Cs<sub>2</sub>PbI<sub>2</sub>Br<sub>2</sub> (I4/mmm); r2SCAN shifted to the HSE06 gap with spin–orbit coupling; calculated optical absorption onset relative to E<sub>g</sub> 0.00 eV; E<sub>onset</sub> (direct absorption, α = 10/μm) 3.02 eV; linear absorption coefficient (direct transitions, 589 nm) 3.2 per μm; photovoltaic efficiency limit of a 0.5 μm film from direct optical transitions 26.5 %